Calculated properties

r2SCAN+rVV10 predicts that SSn in Cmcm, No. 63 (remark: has imaginary modes) has a most imaginary phonon frequency of -50 1/cm, an ω$_{max}$ of 314 1/cm and a highest Γ-point LO phonon wavenumber of 314 1/cm.
r²SCAN predicts that BBa$_{3}$O$_{7}$P in P6$_{3}$mc, No. 186 (remark: has imaginary modes) has a most imaginary phonon frequency of -29 1/cm, an ω$_{max}$ of 1256 1/cm and a highest Γ-point LO phonon wavenumber of 1256 1/cm.
r²SCAN predicts that BaMgO$_{2}$ in P4/nmm, No. 129 (remark: has imaginary modes) has a most imaginary phonon frequency of -21 1/cm, an ω$_{max}$ of 600 1/cm and a highest Γ-point LO phonon wavenumber of 582 1/cm.
r²SCAN predicts that CoZn$_{13}$ in C2/m, No. 12 (remark: has imaginary modes) has a most imaginary phonon frequency of -22 1/cm and an ω$_{max}$ of 269 1/cm.
r2SCAN+rVV10 gives Ba$_{2}$SnTe$_{3}$ in C2/c, No. 15 (remark: has imaginary modes) a most imaginary phonon frequency of -11 1/cm, an ω$_{max}$ of 146 1/cm and a highest Γ-point LO phonon wavenumber of 146 1/cm.
r²SCAN gives AsF$_{6}$Na in Fm$\bar{3}$m, No. 225 (remark: has imaginary modes) a most imaginary phonon frequency of -39 1/cm, an ω$_{max}$ of 748 1/cm and a highest Γ-point LO phonon wavenumber of 748 1/cm.
r²SCAN gives Ba2PbUO6 in Fm-3m (remark: has imaginary modes) a most imaginary phonon frequency of -175 1/cm and an ω$_{max}$ of 727 1/cm.
r²SCAN gives O$_{7}$Ti$_{2}$Y$_{2}$ in Cmc2$_{1}$, No. 36 (remark: has imaginary modes) a most imaginary phonon frequency of -90 1/cm, an ω$_{max}$ of 897 1/cm and a highest Γ-point LO phonon wavenumber of 897 1/cm.
r²SCAN gives Ag$_{2}$CaO$_{6}$Se$_{2}$ in C2/m, No. 12 (remark: has imaginary modes) a most imaginary phonon frequency of -18 1/cm, an ω$_{max}$ of 853 1/cm and a highest Γ-point LO phonon wavenumber of 853 1/cm.
r²SCAN predicts that NiV3S6 in P-1 (remark: has imaginary modes) has a most imaginary phonon frequency of -148 1/cm and an ω$_{max}$ of 391 1/cm.
r2SCAN+rVV10 gives Ca$_{2}$GeTe$_{3}$ in Immm, No. 71 (remark: has imaginary modes) a most imaginary phonon frequency of -110 1/cm, an ω$_{max}$ of 216 1/cm and a highest Γ-point LO phonon wavenumber of 215 1/cm.
r2SCAN+rVV10 predicts that BaMnTe$_{4}$Y in P2$_{1}$/m, No. 11 (remark: has imaginary modes) has a most imaginary phonon frequency of -15 1/cm.
r2SCAN+U predicts that FeIrLaO$_{6}$ in P312, No. 149 (remark: has imaginary modes) has a most imaginary phonon frequency of -17 1/cm.
r2SCAN+U predicts that GeO$_{6}$TiV in P4$_{2}$nm, No. 102 (remark: has imaginary modes) has a most imaginary phonon frequency of -29 1/cm and an ω$_{max}$ of 825 1/cm.
r2SCAN+rVV10 gives Ga$_{2}$MgTe$_{4}$ in I422, No. 97 (remark: has imaginary modes) a most imaginary phonon frequency of -116 1/cm.
r²SCAN gives C$_{6}$Cs$_{2}$N$_{6}$OsZn in Fm$\bar{3}$m, No. 225 (remark: has imaginary modes) a most imaginary phonon frequency of -38 1/cm and an ω$_{max}$ of 2212 1/cm.
r²SCAN predicts that Cu$_{2}$InSc$_{2}$ in P4/mbm, No. 127 (remark: has imaginary modes) has a most imaginary phonon frequency of -42 1/cm and an ω$_{max}$ of 246 1/cm.
r2SCAN+rVV10 predicts that monoclinic SrLaGaS4 in P21/m, no. 11 (remark: has imaginary modes) has a most imaginary phonon frequency of -58 1/cm, an ω$_{max}$ of 405 1/cm and a highest Γ-point LO phonon wavenumber of 405 1/cm.
r²SCAN gives CuK$_{2}$O$_{7}$P$_{2}$ in P$\bar{4}$2$_{1}$m, No. 113 (remark: has imaginary modes) a most imaginary phonon frequency of -23 1/cm, an ω$_{max}$ of 1240 1/cm and a highest Γ-point LO phonon wavenumber of 1240 1/cm.
r²SCAN gives bcc Sn in Im$\bar{3}$m, No. 229 (remark: has imaginary modes) a most imaginary phonon frequency of -28 1/cm and an ω$_{max}$ of 86 1/cm.
r2SCAN+rVV10 predicts that NaAg3Cl4 in I-42m (remark: has imaginary modes) has a most imaginary phonon frequency of -45 1/cm, an ω$_{max}$ of 247 1/cm and a highest Γ-point LO phonon wavenumber of 247 1/cm.
r2SCAN+U predicts that Ba$_{4}$MnO$_{8}$Ru in Cmmm, No. 65 (remark: has imaginary modes) has a most imaginary phonon frequency of -117 1/cm and an ω$_{max}$ of 685 1/cm.
r²SCAN gives Heusler Ni$_{2}$SnU (remark: has imaginary modes) a most imaginary phonon frequency of -28 1/cm and an ω$_{max}$ of 166 1/cm.
r2SCAN+rVV10 predicts that ordered SnTe$_{0.75}$Se$_{0.25}$ in Cmmm, No. 65 (remark: has imaginary modes) has a most imaginary phonon frequency of -52 1/cm.